First-principles data

| compound | space group | system | functional | softest optical mode frequency at q = 0 (negative if unstable) [1/cm] |
|---|---|---|---|---|
| W3Mo2Si10 | C2/m, #12 | - | PET-OMAD-S (machine-learned potential) | 91.52 |
| Sn2CGe | Pmm2, #25 | - | PBEsol | 75.71 |
| anti-La2O3-type Mg3Sb2 | - | - | optB86b-vdW | 73.30 |
| YScInN3 | I4mm, #107 | +1% biaxial strain parallel to (100) | r2SCAN | 109.9 |